First-principles data

Crystal	Symmetry	Method	States at Fermi level with spin-orbit coupling [per eV per atom]
BaPtCuZn	R3m	DFT (r2SCAN)	0.44
monoclinic FeYbCaN₂	C2/m, no. 12	DFT (r2SCAN)	1.14